Formula & System & Theory & Remark & Thermodynamic threshold (T = 0 K) [eV] \\
\hline
gas-phase dissociative electron attachment e⁻ + Ni(EtCp)F → NiF + EtCp⁻ & - & B2GP-PLYP-D3(BJ)//ωB97X-D3(BJ) & not checked against measurements & 1.41 \\
gas-phase dissociative ionization e⁻ + InH(NMe3) → InH + NMe3⁺ + 2 e⁻ & - & B2GP-PLYP-D3(BJ)//ωB97X-D3(BJ) & not checked against measurements & 8.30 \\
the gas-phase dissociative ionization e⁻ + PH2(NHMe) → PH(NHMe) + H⁺ + 2 e⁻ & - & B2GP-PLYP-D3(BJ)//ωB97X-D3(BJ) & not checked against measurements & 16.68 \\
gas-phase ion-pair formation e⁻ + Si(OH)2(OEt) → Si(OH)2⁺ + OEt⁻ + e⁻ & - & ωB97M-V//ωB97X-D3(BJ) & not checked against measurements & 10.18 \\
the gas-phase dissociative ionization e⁻ + ZnMe2(NH3) → ZnMe2⁺ + NH3 + 2 e⁻ & - & r2SCAN-D4//ωB97X-D3(BJ) & not checked against measurements & 9.03 \\
the gas-phase dissociative ionization e⁻ + InCl(NH3) → In(NH3)⁺ + Cl + 2 e⁻ & - & B2GP-PLYP-D3(BJ)//ωB97X-D3(BJ) & not checked against measurements & 9.43 \\
gas-phase dissociative ionization e⁻ + HfCp2Me2 → HfCp2Me + CH3⁺ + 2 e⁻ & - & ωB97M-V//ωB97X-D3(BJ) & not checked against measurements & 12.69 \\
gas-phase electron-impact dissociative ionization SiH$_2$(PH$_3$) + e⁻ → H⁺ + SiH(PH$_3$) + 2e⁻ & - & PBE0-D3(BJ)//ωB97X-D3(BJ) & not checked against measurements & 16.69 \\
the gas-phase ion-pair formation e⁻ + CH2 → CH⁺ + H⁻ + e⁻ & - & CCSD(T)//ωB97X-D3(BJ) & not checked against measurements & 14.15 \\
the gas-phase dissociative ionization e⁻ + Re(NH2) → Re + NH2⁺ + 2 e⁻ & - & r2SCAN-D4//ωB97X-D3(BJ) & not checked against measurements & 13.93 \\
the gas-phase dissociative ionization e⁻ + BHMe2 → BHMe + CH3⁺ + 2 e⁻ & - & B2GP-PLYP-D3(BJ)//ωB97X-D3(BJ) & not checked against measurements & 14.14 \\
the gas-phase dissociative electron attachment e⁻ + Ta(NH2)2 → Ta(NH2) + NH2⁻ & - & ωB97M-V//ωB97X-D3(BJ) & not checked against measurements & 3.71 \\
gas-phase dissociative ionization e⁻ + Hf(NMe2)2(OiPr) → Hf(NMe2)2⁺ + OiPr + 2 e⁻ & - & ωB97M-V//ωB97X-D3(BJ) & not checked against measurements & 10.82 \\
gas-phase electron-impact dissociative ionization GeH$_2$F$_2$ + e⁻ → F⁺ + GeH$_2$F + 2e⁻ & - & PBE0-D3(BJ)//ωB97X-D3(BJ) & not checked against measurements & 22.79 \\
dissociative electron capture by gaseous Ir(SiH$_3$)(CO)$_3$ to form the Ir(SiH$_3$)(CO)$_2$⁻ anion and neutral CO & - & r2SCAN-D4//ωB97X-D3(BJ) & not checked against measurements & -0.14 \\
the gas-phase ion-pair formation e⁻ + Ga(C5Me5) → Ga⁺ + C5Me5⁻ + e⁻ & - & r2SCAN-D4//ωB97X-D3(BJ) & not checked against measurements & 8.28 \\
gas-phase dissociative electron attachment e⁻ + ZnEt(NCO) → Zn(NCO)⁻ + C2H5 & - & CCSD(T)//ωB97X-D3(BJ) & not checked against measurements & 0.92 \\
gas-phase electron-impact dissociative ionization e + MnBr(CO)2 → Mn(CO)2⁺ + Br + 2e & - & PBE0-D3(BJ)//ωB97X-D3(BJ) & not checked against measurements & 10.23 \\
the gas-phase dissociative ionization e⁻ + Ru(PhEt)(C4H6) → Ru(PhEt) + 1,3-C4H6⁺ + 2 e⁻ & PhEt: ethylbenzene, ligand: butadiene & ωB97M-V//ωB97X-D3(BJ) & not checked against measurements & 12.20 \\
gas-phase electron-impact dissociative ionization CHF$_2$CH$_2$ + e⁻ → H⁺ + CHF$_2$CH + 2e⁻ & parent molecule: 2,2-difluoroethyl radical & ωB97M-V//ωB97X-D3(BJ) & not checked against measurements & 18.19 \\
gas-phase dissociative ionization e⁻ + Mo(NtBu)(NMe2) → Mo(NtBu) + NMe2⁺ + 2 e⁻ & - & ωB97M-V//ωB97X-D3(BJ) & not checked against measurements; a ground state's spin is unsure; the ion is taken intact, though it has a lower isomer & 12.27 \\
gas-phase dissociative ionization e⁻ + SiMe3(NHSiMe3) → SiMe3⁺ + NHSiMe3 + 2 e⁻ & - & CCSD(T)//ωB97X-D3(BJ) & not checked against measurements & 11.27 \\
formation of the SiFClI⁺/I⁻ ion pair in electron collisions with free SiFClI$_2$ molecules & - & ωB97M-V//ωB97X-D3(BJ) & not checked against measurements & 7.89 \\
formation of the Se(SiH$_3$)⁺/H⁻ ion pair in electron collisions with free SeH(SiH$_3$) molecules & - & B2GP-PLYP-D3(BJ)//ωB97X-D3(BJ) & not checked against measurements & 11.70 \\
formation of the RuBr⁺/O⁻ ion pair in electron collisions with free RuOBr molecules & - & PBE0-D3(BJ)//ωB97X-D3(BJ) & not checked against measurements; a ground state's spin is unsure & 11.22 \\
dissociative electron capture by gaseous ScI$_2$(OH) to form the ScI$_2$⁻ anion and neutral OH & - & ωB97M-V//ωB97X-D3(BJ) & not checked against measurements; unsure, as CCSD(T) disagrees; spin-contaminated & 3.60 \\
reaction RuH(CO)$_4$(g) + e⁻ → Ru(CO)$_4$⁻(g) + H(g) & - & ωB97M-V//ωB97X-D3(BJ) & not checked against measurements; far from the other functionals & 0.73 \\
gas-phase dissociative ionization e⁻ + GeH3(OMe) → GeH3 + OCH3⁺ (rearranged) + 2 e⁻ & - & PBE0-D3(BJ)//ωB97X-D3(BJ) & not checked against measurements & 10.85 \\
gas-phase electron-impact dissociative ionization SiH$_2$Br + e⁻ → H⁺ + SiHBr + 2e⁻ & - & B2GP-PLYP-D3(BJ)//ωB97X-D3(BJ) & not checked against measurements & 16.07 \\
the gas-phase dissociative electron attachment e⁻ + HfCl3(NMe2) → HfCl3⁻ + NMe2 & - & B2GP-PLYP-D3(BJ)//ωB97X-D3(BJ) & not checked against measurements & 3.00 \\
reaction BiH$_2$(g) + e⁻ → BiH⁻(g) + H(g) & - & PBE0-D3(BJ)//ωB97X-D3(BJ) & not checked against measurements & 0.86 \\
reaction MoCl$_2$(OH)(g) + e⁻ → MoCl$_2$(g) + OH⁻(g) & - & ωB97M-V//ωB97X-D3(BJ) & not checked against measurements & 2.55 \\